Simulation summary

the reaction Al(N(CH3)2)3I* → Al(N(CH3)2)2I* + N(CH3)2* on Al/Cu-terminated η2-CuAl(001) (axes b < c < a) | rev-vdW-DF2 (remark: this method missed its lab check; DFT didn't follow the whole path) | intrinsic activation energy of the surface step, from the adsorbed reactant 0.81 eV
reaction Mo(CH2CHCH2)Cp(CO)2* → Mo(CH2CCH2)Cp(CO)2* + H* on Mo(321) precovered with 1.8 CH2CHCH2 per nm², 1.67 nm² of surface per periodic cell | r2SCAN+rVV10//rev-vdW-DF2 (remark: the same calculation in rev-vdW-DF2 missed its lab check on clean surfaces' barriers; the layer rearranges into a higher form than its reference, and a lower one may exist; an adsorbate's ring lies on the surface, and has nearly left its metal; the search may have missed a lower arrangement of the layer) | intrinsic activation energy of the surface step, from the adsorbed reactant 1.07 eV
reaction Al(C2H5)3* → Al(C2H5)2* + C2H5* on Al-terminated γ-TiAl(110) precovered with 8.8 CH3 per nm², 1.37 nm² of surface per periodic cell | rev-vdW-DF2 (remark: this method missed its lab check on clean surfaces' barriers; the surface itself rearranges; the layer has a lower arrangement that the search missed; the search may have missed a lower arrangement of the layer; may include a further rebuilding of the surface; the layer is metastable) | intrinsic activation energy of the surface step, from the adsorbed reactant 1.43 eV
the reaction AlH2Cl* → AlH2* + Cl* on Al-terminated D023-ZrAl3(110) | optB88-vdW//rev-vdW-DF2 (remark: the same calculation in rev-vdW-DF2 missed its lab check) | intrinsic activation energy of the surface step, from the adsorbed reactant 0.32 eV | TS energy vs. gas-phase reactant -1.77 eV
reaction Ru(C6H6)(chd)* → Ru(chd)* + C6H6* on Al-terminated RuAl(100) precovered with 22.3 Ru per nm², 1.61 nm² cell, chd: 1,3-cyclohexadiene | optB88-vdW//rev-vdW-DF2 (remark: the same calculation in rev-vdW-DF2 missed its lab check on clean surfaces' barriers; the surface itself rearranges; an adsorbate's ring lies on the surface, and has nearly left its metal; it may split as it lands; the saddle has no imaginary mode on a rigid slab; the program warned about an electronic state; the search may have missed a lower arrangement of the layer; an earlier saddle may be higher) | intrinsic activation energy of the surface step, from the adsorbed reactant 0.04 eV
the reaction Co(CH2CHCH2)(CO)3* → Co(CH2CHCH2)(CO)2* + CO* on Si-terminated CoSi2(111) precovered with 16.1 Si per nm², 1.49 nm² cell | r2SCAN+rVV10//rev-vdW-DF2 (remark: the same calculation in rev-vdW-DF2 missed its lab check on clean surfaces' barriers; the barrier may be too high, as the path starts above the reactants' lowest state; only an estimate, as no saddle converged) | intrinsic activation energy of the surface step, from the adsorbed reactant 1.01 eV | TS energy vs. gas-phase reactant -0.20 eV
the reaction Cu(hfac)(vtms)* → Cu(hfac)* + vtms* on Al-terminated θ-CuAl2(001) precovered with 13.7 H per nm², 1.83 nm² cell, hfac: hexafluoroacetylacetonate, vtms: vinyltrimethylsilane, SiC5H12 | RPBE//rev-vdW-DF2 (remark: the surface itself rearranges; the layer rearranges into a higher form than its reference, and a lower one may exist; it may split as it lands; the barrier may be far too high, as the path may not begin at the reactant's lowest pose; the saddle has no imaginary mode on a rigid slab; may include a further rebuilding of the surface; further bonds break past the saddle) | intrinsic activation energy of the surface step, from the adsorbed reactant 1.93 eV
the reaction Ir(acac)(CO)2* → Ir(CH3C(O)CC(CH3)O)(CO)2* + H* on Ir(111) precovered with 15.5 Zn per nm², 1.61 nm² cell, acac: acetylacetonate | rev-vdW-DF2 (remark: this method missed its lab check on clean surfaces' barriers) | intrinsic activation energy of the surface step, from the adsorbed reactant 2.87 eV | TS energy vs. gas-phase reactant 1.99 eV
reaction Pt(CH3)3(Cp)* → Pt(CH2)(CH3)2(Cp)* + H* on Si-terminated PtSi(011) (axes b < a < c) precovered with 17.7 Pt per nm², 1.58 nm² of surface per periodic cell | RPBE//rev-vdW-DF2 (remark: an adsorbed state may be short-lived; the barrier may be far too high, as the path may not begin at the reactant's lowest pose) | intrinsic activation energy of the surface step, from the adsorbed reactant 0.66 eV
reaction SiF₄* → SiF₃* + F* on Ru/Si-terminated CsCl-type RuSi(110) precovered with 3.1 Cl per nm², 0.97 nm² of surface per periodic cell | RPBE//rev-vdW-DF2 (remark: DFT didn't follow the whole path; the reactant is unbound in this method, so this means little) | intrinsic activation energy of the surface step, from the adsorbed reactant 1.21 eV
surface reaction Rh(MeNC(Me)NMe)(CO)₂(a) → Rh(CH₃NC(CH₃)NCH₂)(CO)₂(a) + H(a) on Rh(111) with a preadsorbed CO density of 7.6 nm⁻², 1.57 nm² cell, Me-amd: N,N'-dimethylacetamidinate | optB88-vdW//rev-vdW-DF2 (remark: the same calculation in rev-vdW-DF2 missed its lab check on clean surfaces' barriers) | intrinsic activation energy of the surface step, from the adsorbed reactant 0.39 eV | difference in gas-referenced transition-state energy between the covered and clean surfaces (covered − clean) 0.60 eV
the reaction SiH2Cl2* → SiHCl2* + H* on Si-terminated TaSi2(10-12) precovered with 3.9 N(CH3)2 per nm², 1.53 nm² cell | optB88-vdW//rev-vdW-DF2 (remark: the same calculation in rev-vdW-DF2 missed its lab check on clean surfaces' barriers; an adsorbed state may be short-lived; it may split as it lands; the layer rearranges into a higher form than its reference, and a lower one may exist; getting through the layer probably has a higher barrier) | intrinsic activation energy of the surface step, from the adsorbed reactant 0.40 eV
SiClF₂* ⟶ SiF₂* + Cl* on the Si-terminated ZrSi₂(021) surface (c < a < b) | r2SCAN+rVV10//rev-vdW-DF2 (remark: the same calculation in rev-vdW-DF2 missed its lab check) | intrinsic activation energy of the surface step, from the adsorbed reactant 0.67 eV
reaction Co(acac)3* → Co(acac)2* + acac* on Co/Si-terminated CoSi(100) precovered with 14.1 Si per nm², 1.56 nm² cell, acac: acetylacetonate | rev-vdW-DF2 (remark: this method missed its lab check on clean surfaces' barriers; the surface itself rearranges) | intrinsic activation energy of the surface step, from the adsorbed reactant 0.16 eV
dissociation of adsorbed Ru(CO)₄ to adsorbed Ru(CO)₃ and CO on the Ru(0001) surface with NH preadsorbed at a coverage of 7.9 nm⁻², 1.02 nm² of surface per periodic cell | optB88-vdW//rev-vdW-DF2 (remark: the same calculation in rev-vdW-DF2 missed its lab check on clean surfaces' barriers; a ligand is bound by another atom than usual; the layer rearranges into a higher form than its reference, and a lower one may exist; the top lies below the separated reactants or products) | intrinsic activation energy of the surface step, from the adsorbed reactant -0.07 eV
SiH₂I₂* dissociation to SiH₂I* + I* on the (110) face of Si-terminated Mo₃Si carrying 3.7 PF₃ per nm², 1.35 nm² of surface per periodic cell | optB88-vdW//rev-vdW-DF2 (remark: the same calculation in rev-vdW-DF2 missed its lab check on clean surfaces' barriers; the layer rearranges into a higher form than its reference, and a lower one may exist; only an estimate, as no saddle converged) | intrinsic activation energy of the surface step, from the adsorbed reactant 0.05 eV | reverse Ea relative to isolated adsorbed products 0.60 eV | TS energy vs. gas-phase reactant -0.92 eV | difference in gas-referenced transition-state energy between the covered and clean surfaces (covered − clean) 0.67 eV
the reaction BH2OCH(CH2N(CH3)2)(CH3)* → BHOCH(CH2N(CH3)2)(CH3)* + H* on Ni(111) | rev-vdW-DF2 (remark: this method missed its lab check; a lower, chelated state may have been missed) | intrinsic activation energy of the surface step, from the adsorbed reactant 0.01 eV
CHCHCHCHCH* → CHCHCHCH* + CH* on Al-terminated Ni₂Al₃(101̄1) | r2SCAN+rVV10//rev-vdW-DF2 (remark: the same calculation in rev-vdW-DF2 missed its lab check) | intrinsic activation energy of the surface step, from the adsorbed reactant 0.88 eV
H abstraction from adsorbed cyclopentadiene by the Pt(111) surface to form Cp(ads) and H(ads) | rev-vdW-DF2 (remark: this method missed its lab check) | intrinsic activation energy of the surface step, from the adsorbed reactant 0.78 eV | TS energy vs. gas-phase reactant -1.59 eV
the reaction cyclo[CH(SiI2)CHCHCHCH]* → (Cp)* + SiI2* on Si-terminated HfSi(210) (axes b < c < a) | r2SCAN+rVV10//rev-vdW-DF2 (remark: the same calculation in rev-vdW-DF2 missed its lab check) | intrinsic activation energy of the surface step, from the adsorbed reactant 0.55 eV
elementary step SiClCH₃* → CH₃* + SiCl* over (Ni,Si)-terminated NiSi(010) indexed with b < a < c | r2SCAN+rVV10//rev-vdW-DF2 (remark: the same calculation in rev-vdW-DF2 missed its lab check) | intrinsic activation energy of the surface step, from the adsorbed reactant 0.76 eV
MoI₄* → MoI₃* + I* step on Si-terminated t-MoSi₂(112) at a CH₃ precoverage of 6.5 nm⁻², 1.24 nm² of surface per periodic cell | RPBE//rev-vdW-DF2 (remark: the surface itself rearranges; the layer has a lower arrangement that the search missed; the barrier may be far too high, as the path may not begin at the reactant's lowest pose; the layer rearranges into a higher form than its reference, and a lower one may exist; close to its periodic image, so may depend on the cell's size; may include a further rebuilding of the surface; getting through the layer probably has a higher barrier; the reactant is unbound in this method, so this means little) | intrinsic activation energy of the surface step, from the adsorbed reactant 3.59 eV
dissociation of adsorbed CH₂ into adsorbed CH and adsorbed H on Si-terminated MnP-type RhSi(011) (axes b < a < c) precovered with 12.6 Si atoms/nm², 1.58 nm² of surface per periodic cell | rev-vdW-DF2 (remark: this method missed its lab check on clean surfaces' barriers; the search may have missed a lower arrangement of the layer) | intrinsic activation energy of the surface step, from the adsorbed reactant 1.43 eV | reverse Ea relative to isolated adsorbed products 1.84 eV | difference in gas-referenced transition-state energy between the covered and clean surfaces (covered − clean) -0.63 eV
SiF₃CH₃(ads) → SiF₂CH₃(ads) + F(ads) on C54-TiSi₂(131) (Si/Ti termination, a < b < c) | rev-vdW-DF2 (remark: this method missed its lab check; DFT didn't follow the whole path) | intrinsic activation energy of the surface step, from the adsorbed reactant 0.31 eV | TS energy vs. gas-phase reactant -0.48 eV
reaction SiF₄* → SiF₃* + F* on Si-terminated IrSi(011) (axes b < a < c) precovered with 5.1 Cl per nm², 1.57 nm² of surface per periodic cell | rev-vdW-DF2 (remark: this method missed its lab check on clean surfaces' barriers; the layer rearranges into a higher form than its reference, and a lower one may exist) | intrinsic activation energy of the surface step, from the adsorbed reactant 1.37 eV | reverse Ea relative to isolated adsorbed products 1.30 eV | TS energy vs. gas-phase reactant 1.18 eV | difference in gas-referenced transition-state energy between the covered and clean surfaces (covered − clean) 0.83 eV
splitting of surface-bound SiH₂I₂ into adsorbed SiHI₂ and one hydrogen adatom on the silicon-terminated (111) face of NiSi₂ precovered with 15.6 nickel atoms per square nanometer, 1.15 nm² of surface per periodic cell | r2SCAN+rVV10//rev-vdW-DF2 (remark: the same calculation in rev-vdW-DF2 missed its lab check on clean surfaces' barriers; an adsorbed state may be short-lived; it may split as it lands) | intrinsic activation energy of the surface step, from the adsorbed reactant 0.09 eV
the reaction SiI2(CH3)2* → SiI2CH3* + CH3* on Cu(111) | optB88-vdW//rev-vdW-DF2 (remark: the same calculation in rev-vdW-DF2 missed its lab check; the path may rise further; only an estimate, as no saddle converged; further bonds break past the saddle; the top lies below the separated reactants or products) | intrinsic activation energy of the surface step, from the adsorbed reactant 0.42 eV | TS energy vs. gas-phase reactant -0.43 eV
the reaction Al(CH3)3* → Al(CH3)2* + CH3* on Al-terminated Al3Ti(110) precovered with 6.4 I per nm², 1.4 nm² cell | optB88-vdW//rev-vdW-DF2 (remark: the same calculation in rev-vdW-DF2 missed its lab check on clean surfaces' barriers; the layer has a lower arrangement that the search missed; the layer rearranges into a higher form than its reference, and a lower one may exist) | intrinsic activation energy of the surface step, from the adsorbed reactant 1.03 eV | TS energy vs. gas-phase reactant 0.40 eV